Task: estimate the r2SCAN+rVV10 result for K2MgSc2S5 (R3m).
Answer: computed VBM–CBM gap 1.68 eV